* MgSc2Sn in P4/mmm, substitutional Sb on the Sn site (Sb_{Sn}), 1 in every 8 substituted: HSE06 near-Fermi-level density of states (DOS, window half-width ≈ 0.4 eV) 0.746 states/eV per atom
* Zr4Co7Ge3Si3 in R3m: OFR2 near-Fermi-level density of states (DOS, window half-width ≈ 0.4 eV) 0.523 states/eV per atom
* Ge4Pd3 in R-3m: HISS near-Fermi-level density of states (DOS, window half-width ≈ 0.4 eV) 0.294 states/eV per atom
* FePd5Sb in P4/mmm: r2SCAN near-Fermi-level density of states (DOS, window half-width ≈ 0.4 eV) 0.416 states/eV per atom, largest atomic spin magnetic moment 3.691 μB
* cubic Laves phase Cr2Nb, substitutional Bi on the Cr site (Bi_{Cr}), 1 in every 16 substituted: PBEsol near-Fermi-level density of states (DOS, window half-width ≈ 0.4 eV) 1.017 states/eV per atom
* Co2NiTe4 in I4_1/amd, neutral Ni-on-Co antisite (Ni_{Co}), simulation box of 28 atoms: TM near-Fermi-level density of states (DOS, window half-width ≈ 0.4 eV) 0.424 states/eV per atom
* AgBiYb in P6_3mc, substitutional Pb on the Bi site (Pb_{Bi}), 1 in every 12 substituted: optB86b-vdW (remark: doubtful) near-Fermi-level density of states (DOS, window half-width ≈ 0.4 eV) 0.123 states/eV per atom
* SrCu3Si2 in P63/mmc, Ge substituting for Si, 1 in 12: r2SCAN+rVV10 near-Fermi-level density of states (DOS, window half-width ≈ 0.4 eV) 0.361 states/eV per atom
* Al3RuTi2 in P6_3/mmc: PBEsol near-Fermi-level density of states (DOS, window half-width ≈ 0.4 eV) 0.938 states/eV per atom, Hill-averaged shear modulus G_H 93.22 GPa, polycrystalline Young's modulus (Hill) 231.2 GPa, c11 253.9 GPa, c12 86.38 GPa, c13 92.60 GPa
* ordered Hf0.5Ti0.5NbO4 in Pmm2: r2SCAN near-Fermi-level density of states (DOS, window half-width ≈ 0.4 eV) 0.272 states/eV per atom
* Ti2FePt2CuAl2 in P-4m2, neutral Cu-on-Fe antisite, 32-atom cell: mBEEF near-Fermi-level density of states (DOS, window half-width ≈ 0.4 eV) 0.449 states/eV per atom, spin polarisation near the Fermi level 16.32 %, net μ_spin per cell 4.293 μB, largest atomic spin magnetic moment 1.881 μB
* In2PPt8 in Cmmm, substitutional Pb on the In site (Pb_{In}), 1 in every 6 substituted: mBEEF near-Fermi-level density of states (DOS, window half-width ≈ 0.4 eV) 0.404 states/eV per atom
* Ni5Cu2Au2 in Immm: BEEF-vdW near-Fermi-level density of states (DOS, window half-width ≈ 0.4 eV) 1.355 states/eV per atom, spin polarisation near the Fermi level -39.74 %, largest atomic spin magnetic moment 0.375 μB
* Fe2Si in P-3m1, substitutional Sb on the Si site (Sb_{Si}), doped with 25% antimony: HSE06 near-Fermi-level density of states (DOS, window half-width ≈ 0.4 eV) 0.365 states/eV per atom, spin polarisation near the Fermi level -21.86 %, net μ_spin per cell 21.53 μB, largest atomic spin magnetic moment 3.146 μB
* CN2Ti3 in P4/nmm, neutral Ti vacancy (V_{Ti}) (next to 6 N), simulation box of 48 atoms: optB88-vdW near-Fermi-level density of states (DOS, window half-width ≈ 0.4 eV) 0.319 states/eV per atom
* A15 SnV3, substitutional Ge on the Sn site (Ge_{Sn}), 1 in every 8 substituted: r2SCAN near-Fermi-level density of states (DOS, window half-width ≈ 0.4 eV) 1.211 states/eV per atom
* Br6CuMn in C2/m, substitutional Bi on the Cu site (Bi_{Cu}), 1 in every 4 substituted: SOGGA11 (remark: doubtful: the cells may differ in a second way, such as a distortion that only some of them made, so their differences needn't come from the stated change) near-Fermi-level density of states (DOS, window half-width ≈ 0.4 eV) 0.578 states/eV per atom, spin polarisation near the Fermi level 14.98 %
* Ru5Si3 in Pbam: r2SCAN-L near-Fermi-level density of states (DOS, window half-width ≈ 0.4 eV) 0.787 states/eV per atom
* MgNi2Sc3 in P4/mmm, substitutional Ca on the Mg site (Ca_{Mg}), doped with 11.1% calcium: HSE06 near-Fermi-level density of states (DOS, window half-width ≈ 0.4 eV) 0.504 states/eV per atom
* CoFeMn10Ni8 in I4/m: EV93 near-Fermi-level density of states (DOS, window half-width ≈ 0.4 eV) 0.613 states/eV per atom, spin polarisation near the Fermi level -13.87 %, largest atomic spin magnetic moment 3.596 μB
* D024 Pt3Ti in P6_3/mmc: PBEsol near-Fermi-level density of states (DOS, window half-width ≈ 0.4 eV) 0.553 states/eV per atom
* Al2Cu2PtRhTi2 in P-4m2, neutral Pt vacancy (V_{Pt}), simulation box of 32 atoms: HSE06 near-Fermi-level density of states (DOS, window half-width ≈ 0.4 eV) 0.462 states/eV per atom
* CuO in P4_2/mmc: optB88-vdW near-Fermi-level density of states (DOS, window half-width ≈ 0.4 eV) 0.581 states/eV per atom
* Ti2GaC MAX phase in P63/mmc, W substituting for Ti, 1 in 16: HSE06 near-Fermi-level density of states (DOS, window half-width ≈ 0.4 eV) 0.257 states/eV per atom